Calculations on the reaction O-H* + ZrBr4 → O-ZrBr3* + HBr (first ligand exchange) on hydroxylated monoclinic-phase ZrO₂ (1̄11), bridging OH site density 4.5 per nm² (in-plane supercell area 1.33 nm²) with r2SCAN+rVV10 yield a product-state bond length of the newly formed Zr–O bond of 2.12 Å.

With r2SCAN+rVV10, we obtain for the reaction Si-O-H* + ZrCl4 → Si-O-ZrCl3* + HCl (next cycle's ligand exchange; following O-H* + SiCl4 → O-SiCl3* + HCl and then O-SiCl3* + H2O → O-SiCl2(OH)* + HCl and then O-SiCl2(OH)* + H2O → O-SiCl(OH)2* + HCl and then O-SiCl(OH)2* + H2O → O-Si(OH)3* + HCl; the grafted Si is bonded to one O of the surface) on low-cristobalite SiO₂(101) carrying 4.9 single (Q³) SiOH groups per 100 Å² (A_cell = 1.63 nm²) a product bond length r(Zr–O) for the newly formed bond of 1.91 Å.

Calculations on the reaction O-Zr(NEtMe)3* + H2O → O-Zr(NEtMe)2(OH)* + HNEtMe (co-reactant's ligand exchange; following O-H* + Zr(NEtMe)4 → O-Zr(NEtMe)3* + HNEtMe; the grafted Zr is bonded to one O and two OH of the surface) on hydroxylated α-Al₂O₃(0001), with 15.3 bridging OH per nm² (A_cell = 1.37 nm²) with r2SCAN+rVV10 yield a product bond length r(Zr–O) for the newly formed bond of 2.01 Å.